Calculated properties

compound  space group  system  functional  remark  result
Li3TlTiS4  P-43m  Mg on Li's site  r²SCAN+rVV10 with HSE06 band edges  -  (+1/0) charge transition level above the VBM 2.77 eV; (+1/0) charge transition level below the CBM 0.83 eV
lithium ditungstate  P-1  Fe-for-Li substitution, Wyckoff position 2i (0.14, 0.5, 0.77)  r²SCAN with HSE06 band edges  further charges may be stable  (+3/+2) charge transition level above the VBM 0.35 eV; (+3/+2) charge transition level below the CBM 4.76 eV; (+2/+1) charge transition level above the VBM 2.56 eV; (+2/+1) charge transition level below the CBM 2.56 eV; (+1/0) charge transition level above the VBM 4.22 eV; (+1/0) charge transition level below the CBM 0.89 eV
AgCu2PS4  I-42m  interstitial Cu  r²SCAN with HSE06 band edges  further charges may be stable  (+1/-1) charge transition level above the VBM 1.89 eV; (+1/-1) charge transition level below the CBM 0.64 eV
beta-gallium sesquioxide  C2/m  N-Ge pair (N_O–Ge_Ga)  PBE0  the host may rearrange around Ge_Ga–N_O(+3)  (+3/+2) charge transition level above the VBM 1.15 eV